Simulation summary

InGaZnO<sub>4</sub> (amorphous), O atom (bonded to 4 Zn; 2.83 Å from the defect) at interstitial H (charge -1; as H on metal; nearest metals Zn at 1.7 Å, Zn at 1.7 Å, Zn at 2.6 Å, Zn at 2.8 Å and Zn at 3.3 Å)
functional: DFT (r2SCAN)
remark: such values missed their lab check; a learned potential made the glass; usually not the lowest form at this charge; includes a lasting rearrangement of the glass
¹⁷O C_Q: 2.89 MHz
quadrupolar asymmetry: 0.56